DFT results

When ScCrRu4Ga2 (P4/mmm) is calculated with r2SCAN meta-GGA, the mean atomic volume is 13.9 A^3/atom.
We ran r2SCAN meta-GGA on C1 Co2 Sc2 Sn2 (C2/m) and found that its magnitude of the Co quadrupole coupling constant is 18.9 MHz, its highest nuclear quadrupole resonance frequency of cobalt is 3.62 MHz, its main component V_zz of the EFG tensor at Sn is -14.2 ×10²¹ V/m², its electric field gradient asymmetry η at the tin nucleus is 0.12, its main component V_zz of the EFG tensor at C is -2.13 ×10²¹ V/m² and its electric field gradient asymmetry η at the carbon nucleus is 0.74.
When cobalt metavanadate (C2/c) is calculated with r2SCAN+U shifted to the HSE06 gap, the refractive index for 589 nm light polarised parallel to the c-axis is 2.17, the refractive index along a* (λ = 589 nm) is 2.34 and the index of refraction along b at a wavelength of 589 nm is 2.35.
We ran r2SCAN shifted to the HSE06 gap on ordered Li2Zr0.5Ti0.5O3 (C2) and found that its refractive index in the long-wavelength limit is 1.97, its ε_inf is 3.89, its index of refraction at 589 nm is 2.01, its Δn (long-wavelength limit) is 0.094, its birefringence at a wavelength of 589 nm is 0.103 and its Abbe number V_d is 33.
When As1 Cs1 Se2 (P21/c) is calculated with r2SCAN+rVV10, the average Bader charge of Cs is 0.80 e, the average Bader charge of As is 0.46 e and the average Bader charge of Se is -0.63 e.
We ran r2SCAN meta-GGA on Sr5AgIn4 (P4/mmm) and found that its R at λ = 450 nm is 54 %, its R at λ = 550 nm is 53 %, its R at λ = 633 nm is 64 % and its R at λ = 650 nm is 65 %.
We ran r2SCAN+U on nickel niobate (Pbcn) and found that its rigidity modulus is 76.3 GPa, its elastic modulus (E) is 199 GPa, its Poisson ratio (ν) is 0.30, its density ρ is 5.61 g/cm^3, its bulk modulus is 166 GPa and its elastic anisotropy index Aᵁ is 0.18.
When ordered Ba0.125Sr0.75Ca0.125 (Pm-3) is calculated with r2SCAN meta-GGA, the mean atomic volume is 56.1 A^3/atom.
When C10H6N4O5Zn (P-1) is calculated with r2SCAN+rVV10 shifted to the HSE06 gap, the refractive index in the long-wavelength limit is 1.97, the ε_inf is 3.88, the index of refraction at 589 nm is 2.10, the Δn (long-wavelength limit) is 0.587, the birefringence at a wavelength of 589 nm is 0.717 and the direct optical absorption onset E_onset at 1 μm⁻¹ is 2.66 eV.
We ran r2SCAN meta-GGA on Al1 Ga2 Sc6 (P-62m) and found that its m(Ga) is -0.06 μ_B and its m(Al) is -0.05 μ_B.
When Br8 Ca1 Li2 Np1 (P-1) is calculated with r2SCAN+U, the magnetic moment per atom is 0.25 μB/atom.
When Ca6 In2 N1 Se1 (Fm-3m) is calculated with r2SCAN+rVV10, the main component V_zz of the EFG tensor at Se is 0.33 ×10²¹ V/m² and the electric field gradient asymmetry η at the selenium nucleus is 0.00.